Calculated properties

PBEsol on HSE06 geometries gives the Li_Al–Hᵢ complex in wurtzite aluminium nitride (charge +1, spin 1, about Cs symmetry, nucleus: N with 3 Al at 1.85 to 1.86 Å and 1 Li at 1.90 Å, 3.37 Å from the atom with the most spin) (remark: the ground state is unsure) an isotropic hyperfine parameter A_iso of ¹⁴N of 2.14 MHz, a dipolar hyperfine coupling T of ¹⁴N (A∥ = A_iso + 2T) of 2.79 MHz, a CQ(¹⁴N) of 0.59 MHz and a net spin within the atom's Voronoi cell of 0.147 electrons.
rev-vdW-DF2 predicts that F diffusion along the coincidence interface of Rh(111) with two sheets of graphene (13:16 surface unit cell match, twist angle 13.9°, graphene strain -1.6% and -1.6%) (remark: the same calculation in r2SCAN missed its lab check; an idealized interface) has a solute segregation energy from the preferred site in bulk rhodium (negative for binding) of -3.06 eV.
r2SCAN meta-GGA predicts that a Ga atom (bonded to 5 O; to 4 O without the defect; 2.68 Å from the defect) at an O vacancy (charge +2; the missing O was bonded to 1 Ga and 2 Zn; nearest metals Zn at 1.9 Å, Ga at 2.4 Å, Zn at 2.4 Å, Ga at 2.7 Å and Zn at 2.8 Å) in Ga-Zn-O in the amorphous phase (Ga:Zn at. ratio 1:1) (remark: such values missed their lab check; a learned potential made the glass) has a ⁷¹Ga quadrupole coupling C_Q (eQV_zz/h) of -13.5 MHz and an EFG tensor asymmetry of 0.66.
PBEsol on r²SCAN geometries predicts that interstitial Sb in NbC (space group Fm-3m) (remark: not checked against measurements; the ideal crystal is unstable in this method; it pushes an atom of C off its site) has an E_sol(Sb) vs. bulk Sb of 11.10 eV.
r2SCAN meta-GGA gives an In atom (with a share of the trapped electrons; neighbours O at 2.13, 2.14 and 2.15 Å; nearest metal Zn at 2.65 Å; 4.02 Å from the defect) at interstitial H (charge -1; as a hydroxyl; nearest metals In at 2.5 Å, In at 2.6 Å, In at 2.6 Å, In at 2.8 Å and In at 2.9 Å) in amorphous In-Zn oxide (In:Zn = 5:1) (remark: not checked against measurements; a learned potential made the glass; it may ionize in a larger cell; metals trap two of the electrons, and in HSE06 such forms are almost never as stable as charge +1; without the cell's charged background, about 0.2 eV higher per unit of positive charge; with the core hole its sign may differ) an initial-state chemical shift of the In 1s binding energy from its mean in the defect-free film of -0.01 eV and an In 1s binding energy shift in the initial-state approximation, relative to the same atom without the defect of -0.02 eV.
r2SCAN meta-GGA gives interstitially incorporated Ru in amorphous TeO₂ (charge state q = +1, lowest-energy site per supercell, averaged over supercells) (remark: a learned potential made the glass) a net Bader charge of Ru of 1.27 e and a total spin magnetic moment of 1 μ_B.
r2SCAN meta-GGA gives an O atom (bonded to 3 In and 1 Zn; 3.08 Å from the defect) at interstitial H (charge -1; as a hydroxyl; nearest metals Zn at 2.3 Å, In at 2.5 Å, Zn at 2.5 Å, Zn at 2.7 Å and In at 3.0 Å) in In-Zn-O in the amorphous phase (In:Zn at. ratio 1:1) (remark: such values missed their lab check; a learned potential made the glass; it may ionize in a larger cell; metals trap two of the electrons, and in HSE06 such forms are almost never as stable as charge +1; includes a lasting rearrangement of the glass) a NQCC C_Q for ¹⁷O of 1.41 MHz and an EFG tensor asymmetry of 0.64.
DFT (PBEsol) gives a foreign Mn atom on the (111) crystal face of iridium (space group Fm3̄m) (unreconstructed stepped (332) surface, 12.5 Å wide terraces, close-packed B steps with triangular microfacets, one first-layer Ir at the step bottom replaced by Mn every 8.1 Å along the step) (remark: converged only to about 0.04 eV) a work function change relative to the clean surface of 0.11 eV.
r²SCAN+rVV10 on rescaled r²SCAN geometries predicts that N bound to the Al vacancy in Ta₂AlC (space group P6₃/mmc) (N coordination: 3 Al + 2 Ta, incl. E_f(V_Al) vs. elemental Al, N source: NH₃, H₂ released) (remark: not checked against measurements; a site further from the vacancy may bind it more) has an energy of solution ΔE_sol (ZPE not included) of 2.39 eV and an impurity solution energy after r2SCAN zero-point correction of 1.98 eV.
ωB97M-V/C-PCM//B3LYP-D4 predicts that the aqueous reaction CH3C(O)OOH + SiH3(NH2) → CH3COOH + SiH2(OH)(NH2) (undissociated molecules at 1 mol/L in pure water, no explicit solvent) (remark: checked against only a few measurements) has a ΔG at 25 °C of -437.9 kJ/mol.
transition-state theory on HSE06-D3(BJ)//r²SCAN+rVV10 with a CCSD(T) cluster correction predicts that the reaction Si-H* + BCl3 → Si-Cl* + BHCl2 (ligand's swap with surface hydrogen) on hydrogen-passivated Si(100)-2×1 surface with one H bonded to each dimer Si atom (computational cell spanning 1.18 nm^2) (remark: not checked against measurements) has a log10(r/s⁻¹) per free site from the gas at 1 Torr and 100 °C of -5.4, a log10(r/s⁻¹) per free site from the gas at 1 Torr and 200 °C of -4.0, a log10(r/s⁻¹) per free site from the gas at 1 Torr and 300 °C of -3.0, a log10(r/s⁻¹) per free site from the gas at 1 Torr and 400 °C of -2.3, a base-10 logarithm of the forward reaction rate constant (s⁻¹) from the adsorbed complex at 100 °C of 1.4 and a base-10 logarithm of the forward reaction rate constant (s⁻¹) from the adsorbed complex at 200 °C of 3.5.
HSE06 on r²SCAN geometries predicts that a Zn atom (bonded to 4 O; 3.08 Å from the defect) at an O vacancy with one H 4.0 Å away (charge -1; as H on metal; the missing O was bonded to 4 Zn; the metals nearest to the vacant site are In at 1.9 Å, Zn at 2.0 Å, Zn at 2.0 Å, Zn at 2.0 Å and In at 3.2 Å) in In-Zn-O in the amorphous phase (In:Zn at. ratio 1:5) (remark: such values missed their lab check; a learned potential made the glass; it may ionize in a larger cell; metals trap two of the electrons, and in HSE06 such forms are almost never as stable as charge +1) has a zinc-67 quadrupolar coupling C_Q of -28.2 MHz.
HSE06 on r²SCAN geometries gives a-SiO₂ with one OH per six Si and one extra Ni atom (net charge +1, Fermi energy at midgap, cell average over ground-state sites) (remark: not checked against measurements; the glass is a bond-switching model) a solution energy relative to a free Ni atom of -2.54 eV.
BEEF-vdW + harmonic transition-state theory on rescaled rev-vdW-DF2 geometries and vibrations gives H in-diffusion at the Si-terminated (011) surface of MnP-type RhSi (axes b < a < c, the most weakly bound atom of an adsorbed layer of 10.1 H atoms/nm² (8 per cell), with the others left on the surface, from its most stable site up to 2.15 Å deep to that 2.15 to 4.3 Å deep, no tunneling) (remark: not checked against measurements) a log10 k (k in s⁻¹) at 200 °C of 7.8, a log10 k (k in s⁻¹) at 300 °C of 8.8 and a log10 k (k in s⁻¹) at 400 °C of 9.4.
HSE06 hybrid DFT gives a La_Hf center in hafnium dioxide (space group Pca2₁) (charge +2, spin 3/2, about C1 symmetry, nucleus: O with 1 O at 2.08 Å, 2 Hf at 2.09 to 2.11 Å and 1 La at 2.31 Å, 5.19 Å from the atom with the most spin) (remark: a lower, rearranged state exists; the ground state is unsure; the defect's images may have set the spin's place; the electron may be partly the host's own) an integrated p spin density inside the atomic PAW sphere of 0.458 electrons.
r2SCAN meta-GGA predicts that a free-standing 0.38 nm thick (101) film of W2N (space group I41/amd) (6 atomic layers, both faces W-terminated and cut 0.94 Å above the next N/W layer) (remark: not checked against measurements) has an energy per atom relative to the bulk crystal at 0 K of 1.323 eV/atom and a (E − E_bulk)/A at 0 K (A the nominal surface area) of 3.31 J m-2.